formula, symmetry, system, theory, remark, result
gallium nitride (GaN), -, "In_Ga-Fe_Ga complex, net spin 4 μB at charge +1 and 5 μB at charge 0", HSE06, such values missed their lab check, "effective vibrational energy ħΩ of the charge +1 state along the +1/0 configuration coordinate 39 meV; lattice relaxation energy in charge state 0, starting from the relaxed structure of charge state +1 0.44 eV; HR factor, q = 0, starting at the q = +1 geometry 7.8; effective vibrational energy ħΩ of the charge 0 state along the +1/0 configuration coordinate 48 meV; emission FWHM at 0 K for electron capture in charge state +1 0.42 eV"
2-atom Sn nanocluster on the (101) face of α-cristobalite SiO2 carrying 2.4 Me3SiO groups/nm² and 2.4 OH groups/nm², -, lowest heaped or upright form, r²SCAN+rVV10, may include a change of the surface itself; an atom lies within the surface, "shortest Sn-Sn distance in the cluster 2.77 angstrom; shortest distance to a surface O atom 2.54 angstrom; Σq_Bader over the cluster atoms 0.15 e; net Hirshfeld spin moment of the cluster 1.7 μ_B; adhesion energy of the cluster to the support, without cluster relaxation energy (positive = attractive) 0.58 eV"
gallium arsenide (GaAs), -, "B_Ga-As_Ga complex, charge +1, spin 1/2, about Cs symmetry, nucleus: Ga with 4 As at 2.45 to 2.49 Å, 5.72 Å from the atom with the most spin", r²SCAN on HSE06 geometries, the isotropic part lacks core polarization; in a test radical the isotropic part was over 25% off the all-electron value, isotropic hyperfine parameter a(⁶⁹Ga) 114 MHz; Ga-69 dipolar hyperfine constant A_dip (A∥ = A_iso + 2A_dip) 5.60 MHz
zinc blende ZnS with Cd on 4.17% of the cation sites, -, "stress-free, one quasi-random Zn46Cd2S48 cell", r²SCAN+rVV10, -, volume per cation site 39.11 Å^3
aqueous Ge-Si scission with the HF/H3O⁺ pair as the etchant (GeH(SiH3)(OH)-SiH3 cluster for SiGe), -, "3 further explicit waters, etchant at 1 mol/L, its parts already together, direct path with no adduct", ωB97M-V/SMD//B3LYP-D4, this method missed its lab check; ωB97M-V's barriers for Ge and SiGe are far above those from measured etch rates, "gas-phase electronic energy component of the Gibbs free energy of activation at 25 °C 126.1 kJ/mol; implicit solvation contribution to the free energy barrier at 25 °C -30.1 kJ/mol; ZPE contribution to ΔG‡ at 25 °C 3.1 kJ/mol; ΔH‡_thermal (25 °C, excl. ZPE) 1.2 kJ/mol; −TΔS‡ at 25 °C 52.5 kJ/mol"
C, Fd-3m, "B on C's site next to Ge on C's site, in its lowest form at each charge", HSE06, -, "change in defect formation energy at -1.5% volumetric strain under hydrostatic deformation, charge state 0 539 meV; change in defect formation energy at +1.5% volumetric strain under hydrostatic deformation, charge state 0 -528 meV; change in defect formation energy at -2% biaxial strain in the (001) plane, most favorable orientation, charge state 0 1244 meV; change in defect formation energy at +2% biaxial strain in the (001) plane, most favorable orientation, charge state 0 -1253 meV; strain-induced shift in formation energy for the lowest-energy defect orientation, uniaxial stress along [110], -1% strain, q = 0 264 meV; strain-induced shift in formation energy for the lowest-energy defect orientation, uniaxial stress along [110], +1% strain, q = 0 -347 meV"
aqueous [Ge(C2H3NO2)(OH)3]⁻ ion, -, "trigonal bipyramidal, singlet, ligand bound by 1 O on N and 1 carbonyl O; ligand, in any protonation state: acetohydroxamate", B3LYP-D4/C-PCM with no outer waters, -, harmonic frequency of the highest-energy normal mode 3806 1/cm
a-Ta3N5, -, "reaction Ta-N + NH3 → Ta-NH2 + H-N of one molecule with one Ta-N bond, at one 2.04 Å bond picked as typical, with the attacked Ta bonded to 6 N, and the leaving N to 4 Ta at angles of 99°, 112° and 127° to the bond", PBE0-D3(BJ) on r²SCAN+rVV10 geometries, the same calculation in r2SCAN+rVV10 missed its lab check on reaction energies; a learned potential made the glass; other bonds change too; the search is unsure in glasses with a metal; the attacked bond doesn't fully break, ΔE_r with respect to the isolated gas molecule and the empty glass host (exothermic if < 0) 1.06 eV
β-ZrF4(100) with one additional formula unit of ZrF4, -, "reaction Zr* + 4 F* + 2 HI(g) → ZrF2I2(g) + 2 HF(g) at the added Zr atom (originally bonded to 6 F), 1.54 nm² cell", HSE06-D3(BJ)//r²SCAN+rVV10, r2SCAN+rVV10 missed its lab check on which materials etch, overall ΔE per removed atom 2.08 eV
"4H-SiC(0001), with one H on each top Si atom, after replacing 6.1 H per nm² by Br", -, 0.98 nm² cell, rev-vdW-DF2//r²SCAN+rVV10, on the hexagonally stacked one of this polytype's two terraces; r2SCAN+rVV10 missed its lab check on level shifts, "shift of the vacuum level from the unmodified surface, relative to the potential deep in the slab 0.41 eV"
"hydroxylated monoclinic HfO2(001), with 7.6 bridging OH per nm²", -, "band of the Hf-Cl stretch of Cl bonded to Hf (the higher in wavenumber of 2 such; one mode per cell) at the reacting site before the step O-H* + O-HfCl3* → (O)2HfCl2* + HCl (earlier: HfCl4 binds at O-H and loses Cl as HCl; one surface proton had also moved), 1.1 nm² cell", r²SCAN+rVV10, -, mean length of the bonds involved in the stretch 2.376 angstrom; Cartesian harmonic force constant k coupling the two atoms along their bond 10.5 eV/Å²
amorphous InGaZnO_x (In/Ga/Zn molar ratio 1/3/6), -, "O atom (bonded to 1 Ga and 2 Zn; 2.86 Å from the defect) at an O vacancy (charge +2; the missing O was bonded to 1 Ga and 3 Zn; nearest metals Zn at 2.3 Å, Zn at 2.5 Å, Zn at 2.6 Å, Ga at 2.8 Å and Zn at 3.2 Å)", r²SCAN, "not checked against measurements; a learned potential made the glass; includes a lasting rearrangement of the glass; without the cell's charged background, about 0.2 eV higher per unit of positive charge; with the core hole its sign may differ", initial-state oxygen 1s core-electron binding energy minus its mean value in the film without defects 0.05 eV; initial-state O 1s core-level shift (CLS) from the same atom's binding energy in the pristine structure 0.41 eV
hexagonal pentatitanium trisilicide (Ti5Si3), "P63/mcm, No. 193", "Cr solute, rich limits set by the pure elements or spontaneous vacancies, ignoring other compounds", optB86b-vdW on r²SCAN geometries, not checked against measurements; this route is in doubt, "equilibrium interstitial diffusion activation energy Q in the Ti-rich limit, measured from its lowest-energy site 1.87 eV; equilibrium interstitial diffusion activation energy Q in the Si-rich limit, measured from its lowest-energy site 3.11 eV"
an O vacancy with added H near the interface of amorphous La2O3 on amorphous HfO2, -, 0.5 Å into the amorphous HfO2 from interface 1, HSE06, one site in one model, "net spin moment, q = -1 0.00 μ_B; nearest-neighbor distance of the H atom, to Hf, charge state -1 2.011 angstrom; intrinsic atomic orbital charge, H atom, q = -1 -0.24 e"
gaseous PtI4, -, name: platinum tetraiodide, binary-encounter-Bethe (BEB) theory on G0W0 levels//ωB97X-D3(BJ), not checked against measurements, total electron-impact ionization cross section at 70 eV 28.6 Å²; total electron-impact ionization cross section at 100 eV 26.4 Å²; total electron-impact ionization cross section at 200 eV 19.4 Å²; total electron-impact ionization cross section at 500 eV 10.8 Å²; total electron-impact ionization cross section at 1000 eV 6.42 Å²
amorphous InGaZnO_x (In/Ga/Zn molar ratio 4/1/1), -, "O atom (bonded to 1 In, 2 Ga and 1 Zn; 3.85 Å from the defect) at interstitial H (charge -1; as a hydroxyl; nearest metals Zn at 2.4 Å, In at 2.6 Å, In at 2.7 Å, In at 3.0 Å and In at 3.3 Å)", r²SCAN, "not checked against measurements; a learned potential made the glass; metals trap two of the electrons, and in HSE06 such forms are almost never as stable as charge +1; includes a lasting rearrangement of the glass; without the cell's charged background, about 0.2 eV higher per unit of positive charge; with the core hole its sign may differ", initial-state oxygen 1s core-electron binding energy minus its mean value in the film without defects 0.33 eV; initial-state O 1s core-level shift (CLS) from the same atom's binding energy in the pristine structure 0.09 eV